DFT-HSE06 run on AgAl₂CuSe₄ (Amm2) finished: me* = 0.17 m0
AM05 run on Ge₇Si₂Sn₃ (P3m1), Bi incorporated on the Sn sublattice (Bi_{Sn}) (next to 1 Ge and 3 Sn), 1 in 9 finished: DOS within ~0.4 eV of EF = 0.232 states/eV per atom
r2SCAN+rVV10 run on CoCNO₂H₅Cl₂ (C2/c), neutral Cl vacancy (V_{Cl}), 48-atom cell finished: avg. 1NN radial relaxation around the defect (+ outward, − inward) = 0.169 Å, maximum host-atom displacement = 0.419 Å
DFT-r2SCAN run on Cd₄GeSe₆ (Cc), In incorporated on the Cd sublattice (In_{Cd}) (site 2 of 4), 1 in 16 finished: lattice parameter a = 13.06 Å, b-axis length = 7.481 Å, c-axis length = 13.04 Å, doped-site bond distance d_avg, averaged over the 4 nearest neighbours = 2.771 Å, per-atom volume change ΔV/V0 = 0.371 %
DFT-r2SCAN run on TiPd7Cu4 (P-3m1), (10-10) surface, 3.7 Å film finished: electron work function = 4.71 eV
HSE06+D3 run on ISY (Pmmn), freestanding sheet, 1 layer finished: calculated band gap = 3.82 eV
DFT-r2SCAN run on 2H-S₂Ta (P6₃/mmc), Bi incorporated on the Ta sublattice (Bi_{Ta}), 5.56% Bi (remark: doubtful: the cells may differ in a second way, such as a distortion that only some of them made, so their differences needn't come from the stated change) finished: DOS within ~0.4 eV of EF = 0.489 states/eV per atom
DFT-PBEsol run on BaDy₂NiO₅ (100) surface (Immm), 5.6 Å film (remark: doubtful: the cells may be in different spin or electronic states, so their differences needn't come from the stated change) finished: DOS within ~0.2 eV of EF = 1.419 states/eV per atom, spin polarization around the Fermi energy = -97.40 %
WC run on MnP-type TeZr finished: DOS within ~0.4 eV of EF = 0.482 states/eV per atom
GFN1-xTB (tight binding) run on Mo₄S₈Se₂Ti, neutral Ti on the Mo site (Ti_{Mo}) (site 2 of 4) in a sheet, 30-atom cell finished: calculated maximum gap around the Fermi energy = 0.350 eV, calculated energy gap between occupied and unoccupied states = 0.024 eV
vdW-DF3-opt1 run on tiemannite (HgSe), Be incorporated on the Hg sublattice (Be_{Hg}), 1 in 16 finished: ΔE_sub = -1.05 eV
DFT-HSE06 run on CuMg₂Sc (100) surface (I4/mmm), 11.1 Å film finished: electron work function = 3.46 eV
DFT-r2SCAN run on CuMg₃Sc₄ (110) surface (P4/mmm), 9.2 Å film finished: electron work function = 3.52 eV
rev-vdW-DF2 run on AsSSbSn₂Te₄ (C2/m) finished: crystallographic density Dx = 6.096 g/cm^3, average nearest-neighbor distance ⟨dNN⟩ = 2.939 Å, lattice parameter a = 34.80 Å, b-axis length = 4.245 Å, c-axis length = 7.369 Å, lattice angle β of the conventional cell = 102.1 deg
DFT-PBEsol run on MnNiSe₂ (101̄0) surface (P3̄m1), 12.6 Å film finished: electron work function = 5.01 eV
r2SCAN+D3(BJ)-ATM run on BaO₆Ta₂ (C2/m) (remark: doubtful) finished: reciprocal of the direction-averaged inverse hole effective mass = 1.288 m0
HLE16 run on Cu4Ge2Te3Se3 (P1) finished: me* = 0.11 m0
DFT-HSE06 run on Fe₄Si₂Zr (001) surface (P4₂/mnm), 3.7 Å film (remark: doubtful: it includes the strain energy of another functional's geometry) finished: surface energy = 1.79 J m⁻²
BEEF-vdW run on Au₄CrPd₄ (100) surface (I4/mmm), 8.4 Å film (remark: not the ground state) finished: electron work function = 5.07 eV
PET-OMAD-S (machine-learned potential) run on Ir2CuZn (P4mm) finished: lowest Γ-point phonon frequency excluding acoustic modes (imaginary reported as negative) = 115.1 cm^-1
AM05 run on NiPdY₄ (001) surface (C2/c), 7.7 Å film finished: electron work function = 2.48 eV
PBEsol+D3 run on AlAsGaP (112̄0) surface (P3m1), 3.9 Å film (remark: doubtful: it includes the strain energy of another functional's geometry) finished: surface energy = 0.81 J m⁻²
DFT-r2SCAN run on AuPSr (100) surface (I4₁md), 10.7 Å film finished: electron work function = 3.24 eV
DFT-HSE06 run on AuO₁₂Y₇ (C2/c), far pair (remark: doubtful: the cells may be in different spin or electronic states, so their differences needn't come from the stated change) finished: binding energy Eb of the defect pair (negative for attraction) = 0.006 eV
B3LYP run on Sb₂SnTe₄ (R3̄m) finished: calculated maximum gap around the Fermi energy = 0.948 eV, calculated energy gap between occupied and unoccupied states = 0.948 eV
DFT-HSE06 run on ZnInGa, (001) film, about 12 Å thick (on the ordered crystal's own axes), with Pb for the outermost Ga finished: DOS within ~0.2 eV of EF = 0.325 states/eV per atom
DFT-r2SCAN run on Ag₂Au₂Ti₃Zr₅ (Imm2) finished: calculated band gap = 0.00 eV
optB88-vdW run on Mg₃TiZn₈ (P3m1), Sn incorporated on the Mg sublattice (Sn_{Mg}) (next to 4 Mg and 12 Zn), 1 in 9 finished: DOS within ~0.4 eV of EF = 0.528 states/eV per atom
rVV10 run on Br₆Ge₂Pb (C2/m), freestanding sheet, 3 layers finished: calculated lowest direct band-gap energy E_dir = 2.230 eV
HISS+SOC run on Ba₄BiOP (100) surface (I4mm), 12.8 Å film (remark: doubtful: it includes the strain energy of another functional's geometry) finished: surface energy = 0.55 J m⁻²
DFT-r2SCAN run on Gd₂In₃Yb (P3̄m1) (remark: 4f moments left out) finished: DOS within ~0.4 eV of EF = 0.555 states/eV per atom, spin polarization around the Fermi energy = 10.85 %, maximum atom-resolved spin moment = 6.930 Bohr magnetons
DFT-HSE06 run on AgCu19 (P-1), neutral Cu vacancy (site 3 of 10), 40-atom cell, Ag-rich (remark: doubtful: it includes the strain energy of another functional's geometry) finished: energy of formation = 1.02 eV